Computed values

Al(CH$_3$)$_2$ClI/Al$_3$Sc(111) with mixed Al/Sc termination by rev-vdW-DF2 (remark: some starts fell apart, so it may be short-lived) -> smallest bond length between Cl of the adsorbate and Sc of the surface 2.61 angstrom, smallest bond length between I of the adsorbate and Sc of the surface 3.05 angstrom, d$_{max}$(Al-C) within the adsorbate 1.96 angstrom, d_Al–Cl of the adsorbed species 2.28 angstrom, d_Al–I of the adsorbed species 2.83 angstrom